Calculated properties

InGaZnO₄ (amorphous, quench rate = 270 K/ps), O atom (bonded to 3 Ga; 2.68 Å from the defect) at interstitial H (charge -1; as H on metal; nearest metals Ga at 1.6 Å, Ga at 2.3 Å, In at 2.5 Å, Ga at 3.0 Å and Ga at 3.2 Å)
functional: r²SCAN
remark: such values missed their lab check; a learned potential made the glass; usually not the lowest form at this charge
quadrupole coupling C_Q of ¹⁷O: 6.69 MHz
field-gradient asymmetry η: 0.32